Simulation summary

compound & symmetry & case & method & remark & result \\
\hline
PbCd3SeTe3 & Pmm2 & +0.5% biaxial strain in the (001) plane & WC & - & calculated min. direct gap 1.436 eV \\
tetragonal Co$_5$NbTi$_4$ & P4/mmm & pressure: 16 GPa & r²SCAN & doubtful & net magnetic moment μ 0.38 μ_B/atom \\